First-principles data

r2SCAN ΔSCF on r2SCAN+rVV10 geometries gives an I atom (bonded to Hf; one of 2 alike) of intact adsorbed HfI4 on clean Si(100)-p(2×2) surface with asymmetric dimers (adsorbate coverage of 0.85 per nm²) (remark: not checked against measurements) an I 3d5/2 core-level shift (CLS) from the line of I bound to Hf in gas-phase HfI4 of -2.29 eV, a ΔBE_initial(I 3d5/2) vs. I bonded to Hf in HfI4(g) of -0.70 eV and a core-hole screening part of the I 3d5/2 CLS relative to I bonded to Hf in an isolated HfI4 molecule of -1.59 eV.